First-principles data

DD-r2SCANH predicts that a niobium dopant on an antimony site in Sb2Se2Te (space group R-3m, rhombohedral) (1-in-14 replacement) has a total spin moment per cell of 2 μB and a maximum spin magnetic moment on a single atom of 1.335 μB. HSEsol predicts that the (100) face of NaH3ZnO3 (space group P4_2bc, tetragonal) (10.7 Å slab) has a theoretical lowest direct band-gap energy E_dir of 4.328 eV. r²SCAN predicts that the (110) face of Hf2PdAu3 (space group P4mm, tetragonal) (9.9 Å slab) has a surface formation energy of 1.48 J/m². GGA-PBEsol predicts that the (001) surface of V4Al5 (space group I4/mmm) (7.1 Å film) has a WF of 4.46 eV.